Computed values

formula & symmetry & case & theory & remark & result \\
\hline
KY2NbO6 & C2/m & on the lattice of KLa2NbO6 & MACE-MPA-0 (machine-learned potential) & without LO-TO splitting & highest optical phonon frequency at Γ 733 cm⁻¹ \\
monoclinic Zn$_6$Se$_5$O & #6 & - & HSE & - & formation energy -0.88 eV/atom \\